First-principles data

Crystal & Case & Theory & Remark & Local cation–anion polar displacement normal to the interface at cation plane 1 [angstrom] & Local cation–anion polar displacement normal to the interface at cation plane 2 [angstrom] & Local cation–anion polar displacement normal to the interface at cation plane 3 [angstrom] & Local cation–anion polar displacement normal to the interface at cation plane 4 [angstrom] & Local cation–anion polar displacement normal to the interface at cation plane 5 [angstrom] & Local cation–anion polar displacement normal to the interface at cation plane 6 [angstrom] \\
\hline
wurtzite Al0.67Sc0.33N(0001) thin-film capacitor with its top and bottom Mo(110) electrodes shorted together & 8 cation planes thick, ordered alloy with zigzag chains of the rarer cation, bcc Mo strained to fit the film, abrupt single-domain model, with 1 N removed and 1 O added for each outermost cation at its top interface, polarized toward the top interface, planes counted from the interface that the polarization points away from & r²SCAN+rVV10 & not checked against measurements & 0.53 & 0.49 & 0.50 & 0.50 & 0.50 & 0.49 \\